Calculations on Mo3Al (space group Fm-3m) with EAM (force field) yield a lowest optical phonon at the zone centre (negative if imaginary) of 182.0 cm⁻¹.
Calculations on MoTiN2 (space group R-3m) with SevenNet-l3i5 (machine-learned potential) yield a lowest optical phonon at the zone centre (negative if imaginary) of -110.7 cm⁻¹.
Calculations on delta1-molybdenum mononitride with r2SCAN yield a lowest optical phonon at the zone centre (negative if imaginary) of 494.8 cm⁻¹.
With PET-OMat-S (machine-learned potential), we obtain for ZrSn3Te8 (space group R-3m) a lowest optical phonon at the zone centre (negative if imaginary) of 13.96 cm⁻¹.
With MACE-MPA-0 (machine-learned potential), we obtain for B3Al2As5 (space group C2) a lowest optical phonon at the zone centre (negative if imaginary) of 108.1 cm⁻¹.
Calculations on NbZrCN (space group P4/mmm) with vdW-DF-cx yield a lowest optical phonon at the zone centre (negative if imaginary) of 204.6 cm⁻¹.
Calculations on ordered MgS0.5Se0.5 (space group P-4m2) with PBE yield a lowest optical phonon at the zone centre (negative if imaginary) of 103.3 cm⁻¹.
With r2SCAN, we obtain for β-cobalt monoaluminide ((110) in-plane biaxial strain of -0.5%) a lowest optical phonon at the zone centre (negative if imaginary) of 347.2 cm⁻¹.